Q: What does r2SCAN give for tetragonal iridium silver boride Ir2AgB2 (I4/mmm, #139)?
A: The unscreened plasma energy of free electrons is 5.03 eV, the least unscreened plasma energy over polarisations is 1.63 eV, the lowest plasmon is 18.37 eV, the sunlight absorbed by an opaque piece is 41 %, the daylight through a 10 nm film is 16 % and the width of hyperbolic range is 0.52 eV.

Task: estimate the r2SCAN result for Hf4Rh3Cu (I4/mmm).
Answer: unscreened plasma energy of free electrons 4.77 eV, least unscreened plasma energy over polarisations 4.40 eV, lowest plasmon 12.49 eV, plasmonic quality −ε1/ε2 at 633 nm 0.54, sunlight absorbed by an opaque piece 39 % and daylight through a 10 nm film 44 %

Q: What does r2SCAN give for Sc2Pd9Au (P4/mmm)?
A: The unscreened plasma energy of free electrons is 3.68 eV, the least unscreened plasma energy over polarisations is 2.89 eV, the lowest plasmon is 8.73 eV, the sunlight absorbed by an opaque piece is 40 %, the daylight through a 10 nm film is 16 % and the width of hyperbolic range is 0.00 eV.

Task: estimate the r2SCAN result for tetragonal intermetallic CaZr4Ru5 (P4/mmm, #123).
Answer: unscreened plasma energy of free electrons 4.71 eV, least unscreened plasma energy over polarisations 3.56 eV, lowest plasmon 12.02 eV, sunlight absorbed by an opaque piece 45 %, daylight through a 10 nm film 28 % and width of hyperbolic range 0.00 eV

Q: What does r2SCAN give for orthorhombic scandium nickel germanide ScNi2Ge (Cmcm, #63)?
A: The unscreened plasma energy of free electrons is 3.60 eV, the least unscreened plasma energy over polarisations is 2.40 eV, the lowest plasmon is 17.20 eV, the sunlight absorbed by an opaque piece is 44 %, the daylight through a 10 nm film is 24 % and the width of hyperbolic range is 0.00 eV.

Task: estimate the r2SCAN result for hexagonal V2CSe (P6_3/mmc, #194).
Answer: unscreened plasma energy of free electrons 3.11 eV, least unscreened plasma energy over polarisations 2.14 eV, lowest plasmon 22.99 eV, plasmonic quality −ε1/ε2 at 633 nm 0.08, sunlight absorbed by an opaque piece 44 % and daylight through a 10 nm film 35 %

Task: estimate the r2SCAN result for HfZr2Ni2 (P4/mbm).
Answer: unscreened plasma energy of free electrons 2.68 eV, least unscreened plasma energy over polarisations 2.14 eV, lowest plasmon 14.95 eV, plasmonic quality −ε1/ε2 at 633 nm 0.34, sunlight absorbed by an opaque piece 38 % and daylight through a 10 nm film 24 %

Task: estimate the r2SCAN result for hexagonal zirconium nickel phosphide Zr2Ni12P7 (P-6, #174).
Answer: unscreened plasma energy of free electrons 1.61 eV, least unscreened plasma energy over polarisations 1.33 eV, lowest plasmon 21.26 eV, sunlight absorbed by an opaque piece 46 %, daylight through a 10 nm film 31 % and width of hyperbolic range 0.00 eV